Calculated properties

With SevenNet-l3i5 (machine-learned potential), we obtain for SrAl2SnO6 (R32) a lowest Γ-point phonon frequency excluding acoustic modes (imaginary reported as negative) of -215.0 1/cm.

With rMS-RPBEl, we obtain for orthorhombic La2Pt8P (Amm2) (+1.6% [100] uniaxial strain) a calculated E_gap of 0.00 eV.